Calculated properties

| crystal | symmetry | method | occupied O p-band center [eV] |
|---|---|---|---|
| Ba7Rh2O11 | I4/mmm, tetragonal | DFT (r2SCAN) | -2.37 |
| SrNbO3 | Pnma, orthorhombic | DFT (r2SCAN) | -6.12 |
| NaTa3O6 | Immm, orthorhombic | DFT (r2SCAN) | -6.21 |